Simulation summary

crystal  space group  system  functional  remark  result
Y7Ga3N2  P2/m  -  LDA  -  density of states within about 0.4 eV of the Fermi energy 0.472 states/eV per atom
Au6GeBi2  P-3m1  -  vdW-DF-cx  doubtful: it includes the strain energy of another functional's geometry  formation energy 0.04 eV atom⁻¹
HfZr3Sn2N2  P3m1  -  r2SCAN  doubtful  density of states within about 0.4 eV of the Fermi energy 0.457 states/eV per atom
NbW3S6Se2  Imm2  -  HSE06+D3(BJ)  doubtful  density of states within about 0.4 eV of the Fermi energy 0.191 states/eV per atom
La2AuGe  P4/mmm  Pt substituting for Au, 1 in 8  HSE06  -  substitution energy -0.67 eV
Co2Ge  P4/nmm  -  r2SCAN  -  average volume per atom 12.3 Å³ per atom
ordered PbS0.8Se0.2(110) surface  I4/m  t_film = 13.3 Å  PBEsol  -  surface energy per unit area 0.36 J m-2
ZrWO4  I41/amd  -  PBEsol  -  K_0 287 GPa